At the r2SCAN level, a (112)-oriented tetragonal NbGdO₄ surface (O-terminated, with 2 O beneath) shows a height of occupied surface states above the valence-band maximum (VBM) of 0.31 eV and a direction-averaged surface stress (tensile positive) of 1.0 N/m.
According to HSE06, magnesium incorporated on the indium sublattice (Mg_In) in orthorhombic In₂SrO₄ (Pnma, no. 62) (Wyckoff 4c, x = 0.07, y = 0.25, z = 0.39) has a transition level ε(+3/+1) measured from the VBM of 0.32 eV, a transition level ε(+3/+1) measured down from the CBM of 3.17 eV, a transition level ε(+1/-1) measured from the VBM of 0.86 eV and a transition level ε(+1/-1) measured down from the CBM of 2.62 eV.
At the r2SCAN+U level, a (101̄2)-oriented trigonal WTiCoO₆ surface (P3̄1c, no. 163) (terminated by 2 O, with 2 O and TiW beneath) shows a calculated band gap at the surface of 2.64 eV.
According to r2SCAN, N on O's site next to Na on Mg's site in MgO (Fm-3m) has a metastable transition level ε(+3/+2) measured from the VBM of 0.04 eV, a metastable transition level ε(+2/+1) measured from the VBM of -0.12 eV and a metastable transition level ε(+1/0) measured from the VBM of -0.42 eV.